HSE06 hybrid DFT gives Zr6C2O (space group P-31m) a theoretical bandgap energy of 0.00 eV.